According to PET-MAD-S 1.6 (machine-learned potential), Al3AgCd4 (P4/mmm, #123) (remark: without LO-TO splitting) has a highest Γ-point phonon frequency of 222 cm-1.
At the DFT-PBEsol level, MnCu14Al (P4/mmm) (remark: without LO-TO splitting) shows a highest Γ-point phonon frequency of 309 cm-1.
At the SevenNet-l3i5 (machine-learned potential) level, FePtNi (Amm2) (remark: doubtful: it relaxed to a cell whose proportions differ from the given one's by over 8%; without LO-TO splitting) shows a highest Γ-point phonon frequency of 262 cm-1.
At the PET-OMat-S (machine-learned potential) level, Co3CuAl4 (P2/m) (remark: without LO-TO splitting) shows a highest Γ-point phonon frequency of 389 cm-1.
At the DFT-r2SCAN level, Pd9Co2Mn (P4/mmm, #123) (remark: without LO-TO splitting) shows a highest Γ-point phonon frequency of 225 cm-1.
At the SevenNet-l3i5 (machine-learned potential) level, Al2In3P4Sb (R3m, #160) (remark: without LO-TO splitting) shows a highest Γ-point phonon frequency of 424 cm-1.
According to DFT-PBEsol, Zn2Cd2SeTe3 (P-4m2, #115) (remark: without LO-TO splitting) has a highest Γ-point phonon frequency of 193 cm-1.
At the rVV10 level, C6Al2Cl10N2S4 (P-1) (remark: without LO-TO splitting) shows a highest Γ-point phonon frequency of 1488 cm-1.